Relaxed structures from a DFT study of a 6-layer stack of WS2 in AbA BcB CaC AbA CaC AbA stacking; sites lettered from the bottom, anions in capitals

They can include metastable forms, forms that only their symmetry keeps from distorting, and reference structures, such as a clean host or a free molecule. Many lattices were held, and may come from another functional.

A free-standing sheet (12 S and 6 W atoms), relaxed in r2SCAN+rVV10:
18
Lattice="2.7482 -1.5867 0 2.7482 1.5867 0 0 0 49" pbc="T T F"
S 0 0 7.302
W 1.832 0 8.867
S 0 0 10.432
S 1.832 0 13.563
W 3.664 0 15.127
S 1.832 0 16.692
S 3.664 0 19.812
W 0 0 21.376
S 3.664 0 22.941
S 0 0 26.059
W 1.832 0 27.623
S 0 0 29.188
S 3.664 0 32.308
W 0 0 33.872
S 3.664 0 35.437
S 0 0 38.569
W 1.832 0 40.133
S 0 0 41.698

A free-standing sheet (12 S and 6 W atoms), relaxed in rev-vdW-DF2:
18
Lattice="2.7455 -1.5851 0 2.7455 1.5851 0 0 0 49" pbc="T T F"
S 0 0 7.397
W 1.83 0 8.976
S 0 0 10.555
S 1.83 0 13.607
W 3.661 0 15.185
S 1.83 0 16.765
S 3.661 0 19.816
W 0 0 21.395
S 3.661 0 22.975
S 0 0 26.025
W 1.83 0 27.605
S 0 0 29.184
S 3.661 0 32.234
W 0 0 33.814
S 3.661 0 35.394
S 0 0 38.445
W 1.83 0 40.024
S 0 0 41.603

A free-standing sheet (12 S and 6 W atoms), relaxed in optB86b-vdW:
18
Lattice="2.7439 -1.5842 0 2.7439 1.5842 0 0 0 49" pbc="T T F"
S 0 0 7.356
W 1.829 0 8.935
S 0 0 10.515
S 1.829 0 13.582
W 3.659 0 15.162
S 1.829 0 16.742
S 3.659 0 19.808
W 0 0 21.387
S 3.659 0 22.968
S 0 0 26.033
W 1.829 0 27.612
S 0 0 29.192
S 3.659 0 32.258
W 0 0 33.838
S 3.659 0 35.418
S 0 0 38.486
W 1.829 0 40.065
S 0 0 41.644

A free-standing sheet (12 S and 6 W atoms), relaxed in LDA:
18
Lattice="2.7114 -1.5654 0 2.7114 1.5654 0 0 0 49" pbc="T T F"
S 0 0 7.759
W 1.808 0 9.323
S 0 0 10.89
S 1.808 0 13.823
W 3.615 0 15.389
S 1.808 0 16.956
S 3.615 0 19.896
W 0 0 21.461
S 3.615 0 23.028
S 0 0 25.97
W 1.808 0 27.536
S 0 0 29.102
S 3.615 0 32.044
W 0 0 33.611
S 3.615 0 35.177
S 0 0 38.113
W 1.808 0 39.679
S 0 0 41.244
